First-principles data

rhombohedral Cd4Zn3Te7 (R3m, rhombohedral), thallium substituting for cadmium (site 1 of 4), 1 in every 12 substituted by PET-OMat-S (machine-learned potential) -> substitution energy E_sub 1.06 eV
monoclinic La2Au7Al3 (P2/m, monoclinic), lead substituting for aluminum (next to 2 Al and 6 Au), 1 in every 6 substituted by PET-MAD-S 1.6 (machine-learned potential) -> substitution energy E_sub 0.84 eV